{"formula": "cubic titanium(III) phosphide", "sg": "Fm-3m", "case": "initial space group C2/m", "xc": "PBEsol", "volume [Å³ per atom]": 15.0}
{"formula": "Zr2CN", "sg": "P4/mmm", "case": "+1.5% biaxial strain in the (100) plane", "xc": "PBEsol", "average DOS within approximately ±0.2 eV of the Fermi level [states/eV per atom]": 0.258, "⟨v_F⟩ [10⁵ m/s]": 7.917, "E_strained − E_unstrained [meV/atom]": 9.107, "mean in-plane stress σ_∥ (positive = tensile) [GPa]": 7.808}
{"formula": "hcp elemental tantalum", "xc": "WC", "remark": "doubtful: it includes the strain energy of another functional's geometry", "E − E_bcc [meV/atom]": 287.6}
{"formula": "tetragonal InGaPAs", "sg": "P-4m2", "case": "(001) biaxial strain, ε = +0.75%", "xc": "PBEsol", "remark": "without LO-TO splitting", "highest phonon wavenumber at q = 0 (without LO–TO splitting) [cm⁻¹]": 335}
{"formula": "monoclinic SbBN2", "sg": "Cm", "case": "keeping the AlBN2 lattice", "xc": "rVV10", "calculated band-gap energy [eV]": 0.00}
{"formula": "tetragonal BaFe4Cu5Sn4", "sg": "I4/mcm", "xc": "PBE", "unit cell dimension a [angstrom]": 8.682, "lattice constant c [angstrom]": 12.78}
{"formula": "In2Ga2AlAs5", "sg": "Cm", "case": "+0.5% uniaxial strain along [001]", "xc": "r²SCAN", "volume [Å³ per atom]": 25.0}
{"formula": "hexagonal NbMo2TaS8", "sg": "P-6m2", "case": "under 2 GPa", "xc": "r2SCAN+D3(BJ)", "remark": "doubtful", "average DOS within approximately ±0.4 eV of the Fermi level [states/eV per atom]": 0.329}
{"formula": "α-Ti", "sg": "P63/mmc", "experiment": "bulk modulus 105.1 GPa (300 K)", "xc": "PET-OMat-S (machine-learned potential)", "bulk elastic modulus [GPa]": 108}
{"formula": "monoclinic Ge3Cl8", "sg": "P2_1/c", "case": "-1.6% strain applied along the [010] axis", "xc": "rev-vdW-DF2", "remark": "doubtful", "effective mass of electrons [mₑ]": 1.68}
{"formula": "GaSbTe3", "case": "2D slab, keeping the InSbTe3 lattice", "xc": "AM05", "remark": "doubtful", "VBM depth below vacuum [eV]": 4.80}
{"formula": "tetragonal ordered Hf0.25Zr0.75O2", "sg": "P-42m", "case": "(110) biaxial strain, ε = -3%", "xc": "PBEsol", "remark": "without LO-TO splitting", "highest phonon wavenumber at q = 0 (without LO–TO splitting) [cm⁻¹]": 728}
{"formula": "BiScO3", "sg": "P3m1", "xc": "PET-OMat-S (machine-learned potential)", "remark": "doubtful: the cell is unstable against strain in DFT", "second-order elastic constant C11 [GPa]": 146.9, "second-order elastic constant C12 [GPa]": 133.9, "second-order elastic constant C13 [GPa]": 60.31, "second-order elastic constant C33 [GPa]": 104.0, "second-order elastic constant C44 [GPa]": 47.79}
{"formula": "monoclinic Cu2CdSnO4", "sg": "C2/m", "case": "(001) biaxial strain, ε = -1%", "xc": "PBEsol", "remark": "doubtful: the gap is so narrow that the bands may be inverted", "hole effective mass (harmonic mean over directions) [mₑ]": 2.692}
{"formula": "monoclinic HgZnSeTe", "sg": "P2", "case": "(001) biaxial strain, ε = +1.5%", "xc": "PBEsol", "unit cell dimension a [angstrom]": 7.434, "cell parameter along the b axis [angstrom]": 4.347, "lattice constant c [angstrom]": 9.468, "crystallographic density D_x [g cm⁻³]": 7.694, "mean nearest-neighbor separation [angstrom]": 2.556, "distance from zinc to the closest atom in its first coordination shell [angstrom]": 2.417}
{"formula": "rock-salt zirconium(III) nitride", "sg": "Fm-3m", "case": "uniaxial [001] strain of +2.25%, laterally clamped", "xc": "rev-vdW-DF2", "min. optical phonon freq. at Γ (imag. as negative) [cm⁻¹]": 435.7}
{"formula": "cubic nickel", "sg": "Im-3m", "experiment": "Ni (bcc, Im-3m): saturation moment per atom 0.52 μB (film, grown on GaAs(100), thickness up to 3.5 nm)", "xc": "r²SCAN", "magnetization M [μB per atom]": 0.63}
{"formula": "trigonal Na3ClI2", "sg": "P-3m1", "case": "(0001) biaxial strain, ε = -1.5%", "xc": "GW (G0W0@LDA)", "calculated minimum vertical band gap [eV]": 5.139}
{"formula": "TiGeSi", "sg": "C2/c", "case": "-0.8% biaxial strain in the (001) plane", "xc": "PBEsol", "volume [Å³ per atom]": 14.5}
{"formula": "monoclinic MoTiCr2N4", "sg": "P2/m", "case": "keeping the HfTiCr2N4 lattice", "xc": "PBEsol", "magnetization M [μB per atom]": 0.49}
{"formula": "SiGe7", "sg": "P-43m", "case": "+0.8% biaxial strain in the (111) plane", "xc": "PBEsol", "min. optical phonon freq. at Γ (imag. as negative) [cm⁻¹]": 72.19}
{"formula": "GaN", "sg": "P-6m2", "xc": "optB88-vdW", "second-order elastic constant C33 [GPa]": 29.55, "second-order elastic constant C44 [GPa]": 14.70}
{"formula": "monoclinic ordered Ge1.5Si1.5N4", "sg": "C2", "xc": "PBE", "calculated band-gap energy [eV]": 2.74}
{"formula": "cubic Ca3CTe", "sg": "Pm-3m", "case": "-0.75% strain applied along the [001] axis", "xc": "RPBE", "remark": "without LO-TO splitting", "highest phonon wavenumber at q = 0 (without LO–TO splitting) [cm⁻¹]": 340}